Computed values

We ran GGA-PBEsol on RuCoPtNi [Pmmm] (remark: doubtful) and found that its magnetic moment is 0.71 Bohr magnetons per atom.
When Co3 Cu4 [R-3m] (+2% biaxial strain in the (0001) plane) is calculated with GGA-PBEsol, the magnetic moment is 0.67 Bohr magnetons per atom.
When Sr3RuFeO7 [I4mm] is calculated with r²SCAN, the magnetic moment is 0.00 Bohr magnetons per atom.
We ran GGA-PBE on Mo1 Se3 Y1 [P3m1] (+3.6% biaxial strain in the (0001) plane) and found that its magnetic moment is 0.39 Bohr magnetons per atom.
When Sr2FeSn2O7 [P-421m] is calculated with PBE+U, the magnetic moment is 0.00 Bohr magnetons per atom.
We ran GGA-PBE on Nb1 O4 Ru1 [Cmmm] (at 5 GPa) and found that its magnetic moment is 0.10 Bohr magnetons per atom.
When Mo1 O8 Sr4 V1 [Cmmm] is calculated with r²SCAN, the magnetic moment is 0.21 Bohr magnetons per atom.
When Cd1 F6 Fe1 Tl1 [P-31c] is calculated with PBE+U, the magnetic moment is 0.00 Bohr magnetons per atom.
We ran GGA-PBE on CoAl [P-6m2] and found that its magnetic moment is 0.32 Bohr magnetons per atom.
When C2 Fe14 Ga3 Y2 [C2/m] is calculated with GGA-PBE, the magnetic moment is 1.22 Bohr magnetons per atom.
When double perovskite Ba2CaIrO6 (+1.6% uniaxial strain along [001]) is calculated with GGA-PBE (remark: not the ground state), the magnetic moment is 0.29 Bohr magnetons per atom.
When Co1 Rh1 [C2/m] is calculated with DFT-LDA, the magnetic moment is 0.88 Bohr magnetons per atom.